1. TiYEuO<sub>5</sub> in No. 11: r2SCAN volume 14 Å³/atom
2. V<sub>6</sub>O<sub>13</sub> in No. 69: PBEsol+DMFT at 600 K magnetic ions' share of the states at the poorer edge of the gap by DMFT, taken as 0 if there is no gap or a wide band sets it 0.0 %
3. MnLi<sub>2</sub>SiS<sub>4</sub> in No. 82: r2SCAN largest atomic moment 4.19 μB, magnetisation 0.00 T, lead of parallel spins over the best other order -6 meV per magnetic atom
4. Cs2NiXeF6 in I4/mmm, no spin: r2SCAN volume 22 Å³/atom
5. AlBeB in No. 189: PBE shear modulus 114 GPa, Young's modulus 271 GPa
6. MgSi2Sm2 in #127: PBE (remark: 4f moments left out) magnetic moment 0.0 μB/atom
7. C<sub>2</sub>N<sub>2</sub>S<sub>2</sub> in No. 43: r2SCAN+D4 volume 21 Å³/atom
8. Mn<sub>2</sub>O<sub>3</sub> in No. 14: r2SCAN density 4.94 g/cm³, energy above competing phases 58 meV/atom, cohesive energy 5.01 eV/atom [lab value: Mn2O3 (Ia-3): cohesive energy 2267.9 kJ/mol (enthalpy of atomisation at 298 K); Mn2O3 (cubic, Ia-3): density 5 g/cm³ (298 K)]
9. Rb2AgCrCl6 in P-3m1: r2SCAN+U calculated least direct gap 2.03 eV
10. ReMgBa<sub>2</sub>O<sub>6</sub> in No. 225: r2SCAN energy given off on taking up CO2 1.39 eV per molecule, mass that the first step takes up as CO2 12.6 %
11. Si<sub>2</sub>NCl<sub>7</sub> in No. 1: r2SCAN+D4 magnetic moment 0.0 μB/atom
12. Ir<sub>7</sub>Sc<sub>4</sub>Si<sub>6</sub> in No. 229: PBEsol, harmonic lowest optical phonon at Γ (negative if imaginary) by PBEsol 72 cm⁻¹, highest phonon at Γ without the LO shift by PBEsol 407 cm⁻¹, lowest phonon among the waves that double the cell (negative if imaginary) by PBEsol 68 cm⁻¹, most imaginary phonon (negative, or 0 if there is none) by PBEsol 0 cm⁻¹, top of the phonon spectrum by PBEsol 413 cm⁻¹, mean phonon frequency by PBEsol 220 cm⁻¹
13. Ba<sub>4</sub>Sb<sub>2</sub>O in No. 107: a learned potential, harmonic, on a structure that the potential relaxed and DFT didn't lowest optical phonon at Γ (negative if imaginary) by a learned potential 54 cm⁻¹, highest phonon at Γ without the LO shift by a learned potential 237 cm⁻¹, lowest phonon among the waves that double the cell (negative if imaginary) by a learned potential 26 cm⁻¹, most imaginary phonon (negative, or 0 if there is none) by a learned potential 0 cm⁻¹, top of the phonon spectrum by a learned potential 363 cm⁻¹, mean phonon frequency by a learned potential 109 cm⁻¹
14. Fe2NCl in Pna21: r2SCAN+rVV10 magnetic moment 0.0 μB/atom
15. Hf<sub>4</sub>Cs<sub>2</sub>O<sub>9</sub> in No. 12: r2SCANh volume 17 Å³/atom
16. UThO<sub>4</sub> in No. 140: r2SCAN (remark: the magnetic order is undecided) magnetic moment 0.3 μB/atom
17. BeLiH<sub>3</sub> in No. 2, metal: Li: r2SCAN reduction limit against Li 0.98 V, capacity for Li of the first step of reduction 706 mAh/g, oxidation limit against Li 1.12 V, capacity for Li of the first step of oxidation 1412 mAh/g
18. GaVRu<sub>2</sub> in No. 225: r2SCAN resistivity at 300 K of a square wire 8 nm wide in r2SCAN 70.7 μΩ cm
19. MoN<sub>2</sub> in No. 194: the RPA on formation and cohesion (on PBEsol's orbitals) formation energy by the RPA -0.19 eV per atom, cohesive energy by the RPA 5.54 eV per atom
20. BeRbPO<sub>4</sub> in No. 216: r2SCAN density 3.27 g/cm³, energy above competing phases 39 meV/atom, cohesive energy 5.40 eV/atom
21. Ni<sub>3</sub>SbO<sub>6</sub> in No. 1: r2SCAN+U largest atomic moment 1.68 μB, magnetisation 0.00 T, lead of parallel spins over the best other order -6 meV per magnetic atom
22. Hf<sub>3</sub>Lu<sub>2</sub>La<sub>2</sub>O<sub>12</sub> in No. 1, spin polarization neglected: PBE formation energy -3.4 eV/atom
23. GaPt<sub>3</sub> in No. 74: PBE magnetic moment 0.0 μB/atom
24. ScIr2Al in Fm-3m: r2SCAN density 12.72 g/cm³, energy above competing phases -10 meV/atom, cohesive energy 6.56 eV/atom, states at Fermi level 0.06 per eV per atom
25. BiCs<sub>3</sub>S<sub>3</sub> in No. 198: r2SCAN+rVV10 density 4.38 g/cm³, energy above competing phases -79 meV/atom, cohesive energy 3.18 eV/atom
26. Sn<sub>2</sub>InBr<sub>5</sub> in No. 140: r2SCAN+rVV10 share of Sn s in the valence edge 14 %
27. TiCrO<sub>3</sub> in No. 65: r2SCAN+U magnetic moment 0.0 μB/atom
28. KCu3Te3 in Fmmm: r2SCAN+rVV10 magnetic moment 0.0 μB/atom
29. Ba2SbBSe5 in Cm: r2SCAN+rVV10 magnetic moment 0.0 μB/atom
30. Co<sub>2</sub>Mn in No. 227: PBE largest atomic moment 3.48 μB, magnetisation 2.17 T, size of the spin polarisation at Fermi level 73 %, lead of parallel spins over the best other order 37 meV per magnetic atom
31. HgBiTlTe<sub>3</sub> in No. 63: r2SCAN+rVV10 magnetic moment 0.0 μB/atom
32. LaMnO3 in Imma: r2SCAN+U largest atomic moment 3.73 μB, magnetisation 0.77 T, size of the spin polarisation at Fermi level 100 %, lead of parallel spins over the best other order 94 meV per magnetic atom [lab value: LaMnO3 (perovskite, Pnma): ordered moment 3.9 μB (for Mn)]